reaction of 5 Mo(C6H6)2(g) with 3 SiH3N(CH3)2(g) to give Mo5Si3(s), 10 C6H6(g), 3 CH3NCH2(g) and 6 H2(g) | ωB97M-V with measured sublimation enthalpies and rev-vdW-DF2's formation energy of the solid (remark: this method missed its lab check) | 298 K reaction enthalpy -10.06 eV
4H-SiC, pair made of a vacancy on the Si sublattice and a P dopant on a Si site (V_Si–P_Si), hk configuration on the Si sublattice, M = 2 μB (q = +1) and 3 μB (q = 0), metastable geometry in the +1 charge state | DD-r2SCAN (remark: the same atoms are lower as another defect; may be a broken-symmetry spin state; the spin is unsure) | mass-weighted structural difference ΔQ = (Σ mi ΔR_i²)^½ between charge states +1 and 0 0.78 amu^½ Å | maximum displacement of any atom between the q = +1 and q = 0 geometries 0.12 Å
AlGaSb2 (P-4m2), As dopant on an Al site (As_Al), alloy with an ordered atomic arrangement | r2SCAN+rVV10 with HSE06 band edges (remark: a charge may not be stable; spin-orbit coupling matters here, and is left out) | (2+/+) double donor level above the valence band 0.21 eV | (2+/+) double donor level below the conduction band 0.88 eV
interstitial B at the metastable form of the coincidence interface of Al-terminated θ-CuAl2(001) with N-terminated WC-type TaN(0001), one solute atom per 1.08 nm², matched at 3:15 surface cells, rotated by 15°, TaN strained by 0.1% and -3.7% | RPBE (remark: the same calculation in r2SCAN missed its lab check; an idealized interface, with no sites tried inside the TaN; the clean interface may be only metastable; a lower structure may exist; the fracture surfaces are metastable; the conductor would break within itself first) | ΔW_sep per solute atom (Rice-Wang), solute on the CuAl2 fracture surface, negative for embrittlement -0.08 eV
TiSi2 (Cmcm), Cr migration by the interstitial mechanism, axes a < c < b | r2SCAN | μ(Cr) at the transition state 2.14 μ_B | V_rel (saddle point) 22.4 Å³ | d_min(Cr-Si) at the TS 2.24 Å | d_min(Cr-Ti) at the TS 2.54 Å
first transition state in the aqueous cleavage of the Ge-Si bond of Ge(OH)2-Si on an edge of a ten-atom cage cut from silicon and capped with H, as on a (100) face, with Si elsewhere (a cluster model of SiGe) by HF2⁻, 3 further explicit waters, etchant at 1 mol/L, associative path; at this point: Ge-F forms | ωB97M-V/SMD//B3LYP-D4 | Wiberg bond index (WBI) for the Ge-Si bond to the departing group 0.93 | IAO-derived charge of the germanium center 0.89 e | q_IAO(leaving Si) 0.05 e | Wiberg bond order (WBO) of the forming germanium–fluorine bond 0.08
alpha-Al2O3 (R-3c), pair made of a Zr dopant on an Al site and a Ga dopant on an Al site (Zr_Al–Ga_Al), charge 0, spin 1/2, about C1 symmetry, nucleus: Zr with 6 O at 2.00 to 2.19 Å, part of the defect and with the most spin | PBEsol on HSE06 geometries (remark: hardly checked against measurements for such a metal; this charge is never the stable one; much of the isotropic part may be the PAW potential's error; the isotropic part is numerically unsure by about 3 MHz; the orbital term is left out, and may be large; the isotropic part lacks core polarization) | isotropic component of the ⁹¹Zr hyperfine tensor 94.6 MHz
cubic SrTiO3 (Pm-3m) doped with Cl on 1.23% of the O sites (6.2×10²⁰ cm⁻³), periodic charge-neutral doping, pristine r2SCAN lattice constants, SOC not included | TASK on r2SCAN geometries (remark: not checked against measurements; forms that distort the whole host were lower) | εF − εc for rigid undoped-host bands at matched electron concentration 0.102 eV | N(EF) of the undoped host with rigid bands filled to the same electron concentration 1e+22 per eV per cm³
wurtzite AlN alloyed with Ca and Ge at 4.17% and 4.17% of the cation sites, respectively, fully relaxed, one Al44Ca2Ge2N48 SQS, uniform switching through the layered hexagonal (P6_3/mmc) structure | HSE06 on r2SCAN+rVV10 geometries (remark: not checked against measurements) | polarization reversal barrier 244.7 meV per formula unit
the gas-phase dissociative ionization e⁻ + LaCl2(NiPr2) → LaCl(NiPr2)⁺ + Cl + 2 e⁻ | PBE0-D3(BJ)//ωB97X-D3(BJ) (remark: not checked against measurements) | thermochemical threshold at 0 K 10.16 eV
amorphous Ga2O3 (a-Ga2O3), Ga atom (bonded to 5 O at 1.79 to 2.13 Å), pristine structure from quench run 7 | LAK on r2SCAN geometries (remark: such values missed their lab check; a learned potential made the glass) | quadrupole interaction constant C_Q of the ⁷¹Ga nucleus -33.0 MHz
AlN, Hg dopant on an Al site (Hg_Al), charge +1, spin 1, about Cs symmetry, nucleus: Al with 4 N at 1.87 to 1.90 Å, 3.84 Å from the atom with the most spin, mean of 2 alike | PBEsol on HSE06 geometries | ²⁷Al nuclear quadrupole coupling constant (NQCC) -2.92 MHz | ∫(ρ↑ − ρ↓) dV over the atom's Voronoi cell 0.006 electrons
polar orthorhombic (Pca21) Hf0.75Zr0.25O2 with Si on 3.12% of the cation sites, stress-free, one quasi-random Hf23Zr8SiO64 cell | PBEsol | average low-frequency dielectric constant at constant strain 24.3 | static dielectric tensor component ε11 at fixed strain, with 1 along the long axis a 20.8 | b-axis static k value at fixed strain 27.2 | clamped static relative permittivity along the polar axis c 24.9
W substituting for Al at the Σ5 (310)[001] symmetric tilt grain boundary in θ-CuAl2, 2.2 solute atoms per nm² | r2SCAN + Landauer transport (remark: this method missed its lab check on pure metals' clean boundaries; may include another fault beside the boundary; may not be converged) | solute-induced increase in specific grain boundary resistance 0.476 fΩ m² | areal resistance 0.978 fΩ m² | average electron reflection coefficient 47.5 % | G/A (Landauer) 0.4853 ×10¹⁵ S/m²
amorphous InZnO_x (In/Zn = 1/3), Zn atom (bonded to 3 O and 1 H; to 4 O without the defect; 1.68 Å from the defect) at an O vacancy with one H 3.7 Å away (charge -1; as H on metal; the missing O was bonded to 4 Zn; the metals nearest to the vacant site are Zn at 1.3 Å, Zn at 1.7 Å, Zn at 1.7 Å, Zn at 2.8 Å and In at 3.3 Å) | r2SCAN (remark: such values missed their lab check; a learned potential made the glass; it may ionize in a larger cell; metals trap two of the electrons, and in HSE06 such forms are almost never as stable as charge +1; includes a lasting rearrangement of the glass) | ⁶⁷Zn quadrupolar coupling constant C_Q 10.1 MHz | quadrupole asymmetry parameter η 0.41
Ru (P63/mmc), cleavage through a sheet of Os on Ru sites in the (0001) plane, 3.95 Os per nm² or 1 per 4 primitive cells of the plane, neutral cell, cut between atomic planes 2.13 Å apart | r2SCAN (remark: not checked against measurements) | rigid ΔW_sep per Os atom (doped minus pure crystal) 0.11 eV | ideal cleavage strength (rigid separation) 40.5 GPa | relative change in cohesive strength (peak traction) vs. the pure crystal 2.2 %